According to DD-RSH-CAM, Cd incorporated on the Sr sublattice (CdSr) in Aurivillius-phase SrBi₂Ta₂O₉ (No. 36) (remark: this charge state isn't settled) has a r_min(Cd–O), charge state q = +2 of 2.25 Å and a Cd off-site displacement, q = +2 of 0.32 Å.